With BEEF-vdW on rescaled rev-vdW-DF2 geometries, we obtain for Zn in place of one Ni atom in the top plane of the ferromagnetic Ni(111) surface (remark: the same calculation in rev-vdW-DF2 missed its lab check on pure metals) a substitution energy of Zn for Ni relative to solid Zn and ferromagnetic bulk Ni of -0.85 eV and a segregation energy E_seg with respect to the same type of site at a depth of 4.0 Å (negative if this site is favoured) of -0.47 eV. Calculations on the reaction TiCl2* → TiCl* + Cl* on Si-terminated TiSi(210) (axes b < c < a) with rev-vdW-DF2 (remark: this method puts whole depositions too far uphill) yield a reaction energy for separately adsorbed reactants and products of 1.13 eV.